[HSE06@PBE] tetragonal Cd3F2Br4 (space group I4/mmm, No. 139): calculated E_g^dir = 2.789 eV